r2SCAN (VASP) run on cubic elemental ruthenium (space group Fm-3m, cubic), Ru-site In at the (111) ISF, with respect to the same site in the bulk (remark: not checked against measurements; the reference site may not be converged) finished: site energy at 1.1 Å from the fault center (hexagonal stacking) = 0.768 eV, site energy ΔE in a cubic (ABC) stacking environment, 3.2 Å from the central plane of the planar defect = 0.194 eV, site energy ΔE in a cubic (ABC) stacking environment, 5.4 Å from the central plane of the planar defect = -0.091 eV, site energy ΔE in a cubic (ABC) stacking environment, 9.8 Å from the central plane of the planar defect = -0.049 eV
ωB97M-V/C-PCM//B3LYP-D4 run on H2PO4⁻-mediated Al–N bond scission in the AlN model cluster Al(OH)2(H2O)-NHAl(OH)2(H2O) in water, explicit solvation by 3 further H2O, 1 mol dm⁻³ etchant, mechanism in which the metal first coordinates the new ligand (remark: this method missed its lab check; the change with temperature is unreliable; the metal has fewer neighbors than in many solids, so may react far more easily than its film; the metal may hold too few waters; ωB97M-V's barriers on metals are below measured ones; forms with a further bridge, which can be much lower, were left out) finished: log10 of the Eyring rate constant per bond (s⁻¹) at 80 °C and 1 M etchant = 7.9, log10 of the Eyring rate constant per bond (s⁻¹) at 160 °C and 1 M etchant = 8.9
PBE0-D3(BJ)//ωB97X-D3(BJ) run on the gas-phase reaction Hf(CH3O)(MeCp)2(CH3) + SiH3NHSiH3 → Hf(N(SiH3)2)(CH3O)(MeCp)(CH3) + MeCpH, second reactant: a molecular model of an imide bridge; surface modeled: silicon nitride; MeCpH: 1-methylcyclopentadiene (remark: not checked against measurements) finished: H(products) − H(reactants) at 298 K = 37.7 kJ/mol
LAK on r2SCAN geometries run on a-In–Ga–Zn–O with cation ratio In:Ga:Zn = 5:1:3, Ga atom (bonded to 4 O; 2.73 Å from the defect) at interstitial H (charge -1; as a hydroxyl; nearest metals Zn at 2.4 Å, Zn at 2.4 Å, In at 2.7 Å, In at 2.7 Å and Ga at 2.7 Å) (remark: such values missed their lab check; a learned potential made the glass; it may ionize in a larger cell; metals trap two of the electrons, and in HSE06 such forms are almost never as stable as charge +1; the sign means little, as η is near 1) finished: gallium-71 quadrupolar coupling C_Q = 14.0 MHz
r²SCAN run on hydrogen diffusion along the Σ11 (113)[1-10] symmetric tilt grain boundary in face-centered cubic rhodium (remark: this method missed its lab check) finished: Q along [1-10] (formation + migration) = 0.26 eV, Q along [33-2] (formation + migration) = 0.41 eV, activation energy difference relative to bulk diffusion, along the easiest direction = -0.12 eV, minimum Q_gb plus segregation energy, relative to lattice diffusion = -0.29 eV
r2SCAN+rVV10//rev-vdW-DF2 run on Al(Me-amd)(C2H5) adsorbed on Al-terminated θ-CuAl2(001), Me-amd: N,N'-dimethylacetamidinate (remark: the same calculation in rev-vdW-DF2 missed its lab check) finished: formation energy relative to Al(s), CH4(g), NH3(g) and H2(g) = 3.96 eV
LAK on r2SCAN geometries run on InGaZnO4 (amorphous, quench rate = 270 K/ps), O atom (bonded to 1 In, 2 Ga and 1 Zn; 2.89 Å from the defect) at interstitial H (charge -1; as H on metal; nearest metals Zn at 1.7 Å, In at 1.9 Å, Zn at 2.6 Å, Ga at 2.8 Å and Ga at 3.0 Å) (remark: such values missed their lab check; a learned potential made the glass; usually not the lowest form at this charge) finished: ¹⁷O QCC (C_Q) = -1.86 MHz
ωB97M-V//ωB97X-D3(BJ) run on the gas-phase dissociation CH2CHO⁺ (rearranged) → CHCHO⁺ (rearranged) + H, parent molecule: vinoxy radical (remark: not checked against measurements) finished: ΔE_diss(0 K) = 1.99 eV
r2SCAN on HSE06 geometries run on 4H-carborundum, Ni_i, 4H polytype, charge +1, spin 1/2, about Cs symmetry, nucleus: C with 4 Si at 1.85 to 2.00 Å and 1 Ni at 1.95 Å, 1.95 Å from the atom with the most spin, mean of 2 alike finished: Voronoi atomic spin population ρ = 0.055 electrons
HSE06 run on sinoite (disilicon dinitride oxide), H_i–Al_Si center, charge -1, spin 1/2, about C1 symmetry, nucleus: O with 2 Si at 1.62 Å, 2.39 Å from the atom with the most spin (remark: this charge is never the stable one) finished: p-orbital spin population in the atom's PAW sphere = 0.020 electrons
r2SCAN+rVV10 + SOC run on substitutional Ga on the W site in freestanding 2H-WS2 monolayer (remark: such values missed their lab check) finished: donor level (0/+) above E_v = -0.18 eV, donor ionization energy (0/+) = 1.89 eV, ε(+1/0) vs. vacuum = -5.90 eV, acceptor ionization energy (-/0) = 0.92 eV, acceptor level (-/0) below E_c = 0.79 eV, ε(0/-1) vs. vacuum = -4.80 eV
r2SCAN+rVV10 run on atomic O adsorbed on fluorinated bixbyite In2O3(111), with 10.1 F per nm², 0.56/nm² coverage (remark: one of several forms of this termination; a bond of the surface opens) finished: shortest O(adsorbate)-In(surface) bond length = 2.07 angstrom, min d(O–O) (adsorbate–substrate) = 1.48 angstrom